DFT results

DFT (r2SCAN) predicts that Ba2(HF2)(PF6)F2 (P-1) has a Ba 5p orbital occupancy per atom of 5.9, a normalized first moment of the occupied Ba 5p projected density of states about the VBM of -8.77 eV, a P 3p orbital occupancy per atom of 0.8, a normalized first moment of the occupied P 3p projected density of states about the VBM of -7.17 eV, a H 1s orbital occupancy per atom of 0.3 and a normalized first moment of the occupied H 1s projected density of states about the VBM of -5.44 eV.
r2SCAN+rVV10 gives Ba2Ca2Bi2S (I4/mmm) a S 3p orbital occupancy per atom of 5.4 and a normalized first moment of the occupied S 3p projected density of states about the VBM of -3.74 eV.
DFT (r2SCAN) predicts that Sc6Pt2S (P21/c) has a Sc 3d orbital occupancy per atom of 1.8, a barycentre of the filled part of the Sc 3d band referenced to the Fermi energy of -1.81 eV, a Pt 5d orbital occupancy per atom of 9.0, a barycentre of the filled part of the Pt 5d band referenced to the Fermi energy of -3.78 eV, a S 3p orbital occupancy per atom of 4.7 and a barycentre of the filled part of the S 3p band referenced to the Fermi energy of -5.36 eV.
DFT (r2SCAN) predicts that LaRh6Ge4 (P-6m2) has a Ge 4s orbital occupancy per atom of 1.3, a barycentre of the filled part of the Ge 4s band referenced to the Fermi energy of -9.38 eV, a Ge 4p orbital occupancy per atom of 2.6 and a barycentre of the filled part of the Ge 4p band referenced to the Fermi energy of -4.06 eV.
DFT (r2SCAN) predicts that Pd7ZnP2Te2 (I4/mmm) has a Te 5s orbital occupancy per atom of 1.8, a barycentre of the filled part of the Te 5s band referenced to the Fermi energy of -11.54 eV, a Te 5p orbital occupancy per atom of 4.1 and a barycentre of the filled part of the Te 5p band referenced to the Fermi energy of -3.37 eV.
DFT (r2SCAN) predicts that Y2FeIr4Ge3 (P-4m2) has an Y 4d orbital occupancy per atom of 2.0, a barycentre of the filled part of the Y 4d band referenced to the Fermi energy of -2.82 eV, a Fe 3d orbital occupancy per atom of 6.5, a barycentre of the filled part of the Fe 3d band referenced to the Fermi energy of -3.38 eV, an Ir 5d orbital occupancy per atom of 8.1 and a barycentre of the filled part of the Ir 5d band referenced to the Fermi energy of -3.20 eV.
DFT (r2SCAN) gives YCo2GeN (Cmcm) a Ge 4p orbital occupancy per atom of 3.1, a barycentre of the filled part of the Ge 4p band referenced to the Fermi energy of -3.89 eV, a N 2p orbital occupancy per atom of 4.2 and a barycentre of the filled part of the N 2p band referenced to the Fermi energy of -4.86 eV.
r2SCAN+rVV10 gives C16H28N2O10PtS4 (P-1) a C 2p orbital occupancy per atom of 2.5, a normalized first moment of the occupied C 2p projected density of states about the VBM of -5.77 eV, an O 2p orbital occupancy per atom of 4.7, a normalized first moment of the occupied O 2p projected density of states about the VBM of -4.64 eV, a S 3p orbital occupancy per atom of 4.2 and a normalized first moment of the occupied S 3p projected density of states about the VBM of -2.90 eV.
r2SCAN+rVV10 predicts that AsSe2 (C2/m) has an As 4s orbital occupancy per atom of 1.9, a normalized first moment of the occupied As 4s projected density of states about the VBM of -10.30 eV, an As 4p orbital occupancy per atom of 2.7, a Se 4p orbital occupancy per atom of 4.2 and a normalized first moment of the occupied Se 4p projected density of states about the VBM of -2.98 eV.
r2SCAN+rVV10 predicts that RbOsH2Cl8 (P-1) has a Cl 3p orbital occupancy per atom of 5.3 and a normalized first moment of the occupied Cl 3p projected density of states about the VBM of -2.04 eV.
DFT (r2SCAN) predicts that UNiGa (P-62m) has a Ga 4s orbital occupancy per atom of 1.0, a barycentre of the filled part of the Ga 4s band referenced to the Fermi energy of -6.76 eV, a Ga 4p orbital occupancy per atom of 2.1 and a barycentre of the filled part of the Ga 4p band referenced to the Fermi energy of -2.92 eV.
DFT (r2SCAN) gives Al4SnS7 (Pmn21) an Al 3p orbital occupancy per atom of 1.6, a Sn 5s orbital occupancy per atom of 1.9, a normalized first moment of the occupied Sn 5s projected density of states about the VBM of -4.74 eV, a Sn 5p orbital occupancy per atom of 1.5, a S 3p orbital occupancy per atom of 4.7 and a normalized first moment of the occupied S 3p projected density of states about the VBM of -2.27 eV.